We ran RPBE on PtRh [R3̄m] (shear strain of +3.38% between the [0001] and [112̄0] directions) and found that its density of states within about 0.2 eV of the Fermi level is 1.867 states/eV per atom, its mean Fermi velocity is 3.896 10⁵ m/s, its energy relative to the unstrained cell is 4.934 meV/atom and its shear stress is 3.142 GPa.

We ran TPSS on KP₂ [Fd3̄m] (remark: doubtful) and found that its density of states within about 0.2 eV of the Fermi level is 0.802 states/eV per atom.

We ran PBEsol on MoRu₆Ti [P6̄m2] and found that its density of states within about 0.2 eV of the Fermi level is 1.262 states/eV per atom.

When Zr2VN3 [P-3m1] is calculated with WC (remark: doubtful), the density of states within about 0.2 eV of the Fermi level is 0.504 states/eV per atom.

When S₆Sn₂V [P3̄m1] (at 1 gigapascals) is calculated with LDA (remark: doubtful: the average over energy may be far from the value at the Fermi level itself, and can even change the other way), the density of states within about 0.2 eV of the Fermi level is 0.299 states/eV per atom.

When N₅Nb₃V₂ [Amm2] is calculated with PBE, the density of states within about 0.2 eV of the Fermi level is 0.144 states/eV per atom.

When RuNiCu2 [P4/mmm] (at 6 GPa) is calculated with PBE, the density of states within about 0.2 eV of the Fermi level is 1.230 states/eV per atom.

When Au2In [P63/mmc] is calculated with r2SCAN, the density of states within about 0.2 eV of the Fermi level is 0.277 states/eV per atom.

When a sheet of HfS₄V (-0.8% in-plane uniaxial strain perpendicular to the shortest lattice vector) is calculated with PBEsol, the density of states within about 0.2 eV of the Fermi level is 0.470 states/eV per atom, the spin polarisation near the Fermi level is 74.04 %, the largest spin moment on one atom is 0.966 μB, the energy relative to the unstrained cell is 0.557 meV/atom and the uniaxial stress, positive in tension is -0.603 N/m.

When S₅TaV [I4mm] (at 4.5 gigapascals) is calculated with rev-vdW-DF2, the density of states within about 0.2 eV of the Fermi level is 0.526 states/eV per atom.

When L12 MnPt₃ [Pm3̄m] is calculated with TPSS, the density of states within about 0.2 eV of the Fermi level is 0.760 states/eV per atom, the mean Fermi velocity is 4.170 10⁵ m/s, the spin polarisation near the Fermi level is 21.38 % and the largest spin moment on one atom is 3.811 μB. When MnPt3 (Pm-3m) is measured, the ordered moment is 3.6 μB (Cu3Au type, for Mn, 77 K, neutron diffraction and magnetization).

We ran PBE on AlC₂InTi₄ [P6̄m2] ((0001) biaxial strain, ε = +1.5%) and found that its density of states within about 0.2 eV of the Fermi level is 0.327 states/eV per atom, its energy relative to the unstrained cell is 6.469 meV/atom and its mean in-plane stress, positive in tension is 4.682 GPa.

When B27 SiTi (-0.5% strain applied along the [010] axis) is calculated with PBEsol, the density of states within about 0.2 eV of the Fermi level is 0.303 states/eV per atom, the energy relative to the unstrained cell is 0.285 meV/atom and the uniaxial stress, positive in tension is -1.105 GPa.

When GaLi₂Pt [F4̄3m] is calculated with optB88-vdW, the density of states within about 0.2 eV of the Fermi level is 0.347 states/eV per atom and the mean Fermi velocity is 8.453 10⁵ m/s.

We ran PBE+D3(BJ) on MoReS₂Se₂ [P6̄m2] ((0001) biaxial strain, ε = -1.6%) and found that its density of states within about 0.2 eV of the Fermi level is 0.311 states/eV per atom, its energy relative to the unstrained cell is 5.902 meV/atom and its mean in-plane stress, positive in tension is -3.605 GPa.

We ran r2SCAN on NiAs-type CrSb [P6₃/mmc] and found that its density of states within about 0.2 eV of the Fermi level is 0.474 states/eV per atom, its spin polarisation near the Fermi level is 75.93 % and its largest spin moment on one atom is 3.261 μB. Experimentally, CrSb (P63/mmc) has an ordered moment of 2.7 μB (for Cr, 298 K, neutron diffraction).

When MgNiZn [Imma] is calculated with LDA, the density of states within about 0.2 eV of the Fermi level is 0.425 states/eV per atom.

When NaTl-type LiZn is calculated with PBE, the density of states within about 0.2 eV of the Fermi level is 0.316 states/eV per atom and the mean Fermi velocity is 9.941 10⁵ m/s.

When CuO₂Sn [P4mm] is calculated with LDA (remark: doubtful: it relaxed to a cell whose proportions differ from the given one's by over 8%), the density of states within about 0.2 eV of the Fermi level is 0.469 states/eV per atom and the mean Fermi velocity is 3.330 10⁵ m/s.

We ran PBE on S₃SnZn₂ [I4/mmm] and found that its density of states within about 0.2 eV of the Fermi level is 0.189 states/eV per atom.

We ran PBEsol on CaO₆SrTa₂ [P4/mmm] (at 8 gigapascals) (remark: doubtful) and found that its density of states within about 0.2 eV of the Fermi level is 0.223 states/eV per atom.

We ran rev-vdW-DF2 on F₆MnSi [P4/mmm] and found that its density of states within about 0.2 eV of the Fermi level is 0.097 states/eV per atom, its spin polarisation near the Fermi level is 33.97 % and its largest spin moment on one atom is 4.278 μB.

We ran PBEsol on Se₂Sn [P6₃/mmc] and found that its density of states within about 0.2 eV of the Fermi level is 0.416 states/eV per atom.

We ran PBEsol on CNNbW [P3m1] ((0001) biaxial strain, ε = +0.75%) and found that its density of states within about 0.2 eV of the Fermi level is 0.150 states/eV per atom, its mean Fermi velocity is 3.371 10⁵ m/s, its energy relative to the unstrained cell is 3.145 meV/atom and its mean in-plane stress, positive in tension is 6.011 GPa.

We ran PBE on In4NAs3 [Pmm2] (-1% biaxial strain in the (010) plane) and found that its density of states within about 0.2 eV of the Fermi level is 0.045 states/eV per atom.

When GaMnPt [P6₃/mmc] (+0.5% strain applied along the [11̄00] axis) is calculated with PBEsol, the density of states within about 0.2 eV of the Fermi level is 0.575 states/eV per atom, the spin polarisation near the Fermi level is -30.52 %, the largest spin moment on one atom is 3.268 μB, the energy relative to the unstrained cell is 0.154 meV/atom and the uniaxial stress, positive in tension is 0.739 GPa.

When a sheet of CrSe₂ (+4% in-plane uniaxial strain perpendicular to the shortest lattice vector) is calculated with r2SCAN, the density of states within about 0.2 eV of the Fermi level is 0.620 states/eV per atom, the spin polarisation near the Fermi level is 72.64 %, the largest spin moment on one atom is 2.656 μB, the energy relative to the unstrained cell is 8.148 meV/atom and the uniaxial stress, positive in tension is 1.655 N/m.

When LaSi₂Ti [Pmn2₁] ((001) biaxial strain, ε = +0.5%) is calculated with PBEsol, the density of states within about 0.2 eV of the Fermi level is 0.663 states/eV per atom, the energy relative to the unstrained cell is 0.696 meV/atom and the mean in-plane stress, positive in tension is 1.094 GPa.

When Cd₄SeTe₃ [P4/mmm] is calculated with PBEsol, the density of states within about 0.2 eV of the Fermi level is 0.410 states/eV per atom.

We ran LAK on TaTiGe2Si2 [F222] and found that its density of states within about 0.2 eV of the Fermi level is 0.273 states/eV per atom.

When NbO₆Sr₂Ti [P4/mmm] is calculated with r2SCAN, the density of states within about 0.2 eV of the Fermi level is 0.195 states/eV per atom.

When CeS₆Sr₂W [P4/mmm] (at 8 gigapascals) is calculated with rSCAN (remark: doubtful), the density of states within about 0.2 eV of the Fermi level is 0.364 states/eV per atom and the largest spin moment on one atom is 0.000 μB.